Simulation summary

When CdTe is calculated with PET-OMat-S+D3(BJ) (machine-learned potential), the mean lattice thermal conductivity at 300 K is 5.176 W/(m K) and the mean lattice thermal conductivity at 300 K with a single isotope of each element is 5.292 W/(m K). As measured, CdTe (F-43m) has a thermal conductivity of 6.3 W/(m K). When NaTlO₂ (R3̄m, no. 166) (-1% biaxial strain parallel to (0001)) is calculated with PET-MAD-S 1.6 (machine-learned potential), the mean lattice thermal conductivity at 300 K is 6.174 W/(m K), the lattice thermal conductivity across the c axis at 300 K is 7.141 W/(m K), the lattice thermal conductivity along the c axis at 300 K is 4.240 W/(m K) and the mean lattice thermal conductivity at 300 K with a single isotope of each element is 6.182 W/(m K). We ran PET-OMat-S+D3(BJ) (machine-learned potential) on zinc-blende GaAs (F-43m) (at 0.5 GPa) and found that its mean lattice thermal conductivity at 300 K is 35.13 W/(m K) and its mean lattice thermal conductivity at 300 K with a single isotope of each element is 35.87 W/(m K). When GaAs (F-43m) at ambient pressure is measured, the thermal conductivity is 0.46 W/(cm K) (300 K). We ran PET-OMAD-S (machine-learned potential) on FeAs2 (Pnnm) (at 5 GPa) and found that its mean lattice thermal conductivity at 300 K is 40.27 W/(m K) and its mean lattice thermal conductivity at 300 K with a single isotope of each element is 40.50 W/(m K). When CdCl₂ (R3̄m, no. 166) is calculated with PET-MAD-S 1.6+D3(BJ) (machine-learned potential), the mean lattice thermal conductivity at 300 K is 2.641 W/(m K), the lattice thermal conductivity across the c axis at 300 K is 3.425 W/(m K), the lattice thermal conductivity along the c axis at 300 K is 1.075 W/(m K) and the mean lattice thermal conductivity at 300 K with a single isotope of each element is 2.663 W/(m K). We ran DFT-PBEsol on LiF (under 4.5 GPa pressure) and found that its mean lattice thermal conductivity at 300 K is 21.31 W/(m K) and its mean lattice thermal conductivity at 300 K with a single isotope of each element is 21.52 W/(m K). In experiments on LiF (Fm-3m) at ambient pressure, the thermal conductivity is 10 W/(m K) (273 K, isotopically pure 7Li). We ran PET-OMAD-S (machine-learned potential) on α-B₆O and found that its mean lattice thermal conductivity at 300 K is 190.2 W/(m K), its lattice thermal conductivity across the c axis at 300 K is 200.7 W/(m K), its lattice thermal conductivity along the c axis at 300 K is 169.2 W/(m K) and its mean lattice thermal conductivity at 300 K with a single isotope of each element is 219.9 W/(m K). We ran PET-OMat-S (machine-learned potential) on ZnO (F4̄3m, no. 216) and found that its mean lattice thermal conductivity at 300 K is 51.49 W/(m K) and its mean lattice thermal conductivity at 300 K with a single isotope of each element is 56.70 W/(m K). Measurements on ZnO (hexagonal, P63mc) find a thermal conductivity of 54 W/(m K) (300 K, mean over crystal axes).